Calculated properties

We ran HSEsol on Sr3SeTe2 (Immm) and found that its theoretical smallest direct gap is 3.010 eV.

When Au1 Pt6 Sn1 (P4/mmm) is calculated with PBEsol, the density of states within about 0.4 eV of the Fermi level is 0.883 states/eV per atom.

In experiments on GeTe2 (phase not stated), the optical gap is 0.82 eV (film, annealed at 100 °C, partly crystallised, Tauc plot). We ran r2SCAN on the (110) face of GeTe2 (germanium ditelluride) (I-42d) (8.2-Å-thick slab) and found that its theoretical band gap is 0.28 eV.

We ran HSE06 on Al1 Ni1 P1 (110) (F-43m) (7.7-Å-thick slab) and found that its theoretical band gap is 0.00 eV.

We ran HSE06 on C1 P1 Ru2 Y1 (Cmcm) and found that its density of states within about 0.4 eV of the Fermi level is 0.280 states/eV per atom.

When a Bi atom occupying a Cu lattice site (site 1 of 2) in enargite-type Cu3SbS4 (1 in every 12 substituted) is calculated with r2SCAN+rVV10, the density of states within about 0.4 eV of the Fermi level is 0.226 states/eV per atom.

When Cu1 Rh2 Zr1 (P4/mmm) is calculated with r2SCAN, the density of states within about 0.4 eV of the Fermi level is 0.784 states/eV per atom.

When a Ga atom occupying an Al lattice site (site 3 of 3) in Al5 Ba1 Sc4 (P4/mmm) (1 in every 20 substituted) is calculated with r2SCAN, the lattice constant a is 3.494 Å, the lattice constant c is 17.76 Å, the mean distance from the doped site to its 14 nearest neighbours is 3.132 Å and the change in volume per atom is -0.128 %.